We ran r2SCAN on Ta2NiGa3 (space group P63/mmc, hexagonal) and found that its mean net atomic charge of Ta from Bader analysis is 0.70 e, its mean net atomic charge of Ni from Bader analysis is -0.63 e and its mean net atomic charge of Ga from Bader analysis is -0.26 e.